Calculated properties

[DFT (r2SCAN)] monoclinic Ca₂InO₆Ru in C2/m: In 5s PDOS per atom integrated over occupied states = 0.5, occupied In 5s band center relative to the valence band maximum = -6.11 eV, In 5p PDOS per atom integrated over occupied states = 0.7, occupied In 5p band center relative to the valence band maximum = -4.17 eV, Ru 4d PDOS per atom integrated over occupied states = 5.5, occupied Ru 4d band center relative to the valence band maximum = -4.25 eV
[r2SCAN+U+rVV10] trigonal Br₆MnTh in P3̄1m: ΔHf = -1.6 eV per atom
[r2SCAN+rVV10 shifted to the HSE06 gap] Th2H2SeS2 in R-3m: no(589 nm) = 2.80, refractive index at 589 nm for light polarized along c = 2.69
[r2SCAN+rVV10 shifted to the HSE06 gap] rhombohedral ordered K₀.₃₇₅Na₀.₆₂₅Cl in R3̄m: refractive index extrapolated to infinite wavelength = 1.58, ε∞ = 2.49, optical constant n at 589 nm = 1.59, long-wavelength refractive-index anisotropy = 0.002, birefringence (λ = 589 nm) = 0.002, Vd = 49
[DFT (r2SCAN)] tetragonal AsNi₆Sn in P4/mmm: tin electric field gradient (Vzz) = 1.10 ×10²¹ V/m², Sn-site field-gradient asymmetry parameter = 0.00, arsenic electric field gradient (Vzz) = -1.02 ×10²¹ V/m², As-site field-gradient asymmetry parameter = 0.00, abs(CQ) for As = 7.64 MHz, highest ν_NQR(As) = 3.82 MHz
[DFT (r2SCAN)] tetragonal AuBaGe₂Sn in I4mm: plasma frequency = 4.84 eV, vF,rms = 9.64 ×10⁵ m/s, product of electrical resistivity ρ and carrier mean free path λ = 21.5 ×10⁻¹⁶ Ω m², minimum plasma energy ħω_p = 2.71 eV, maximum Drude plasma frequency = 5.61 eV, ρλ along the most favorable axis = 16.5 ×10⁻¹⁶ Ω m²
[r2SCAN+rVV10] KSn2I6 in C2/m: real part of the dielectric constant at a wavelength of 633 nm = 3.3, imaginary permittivity ε″ at 633 nm = 0.97
[r2SCAN+rVV10] tetragonal I₄PdRb₂ in P4/mmm: NN Pd–I separation = 2.64 Å, NN Rb–I separation = 3.71 Å